Simulation summary

## Mg3GePo4 (Pm-3m), (310) surface
DFT (r2SCAN) results
γ_surf: 0.30 J m-2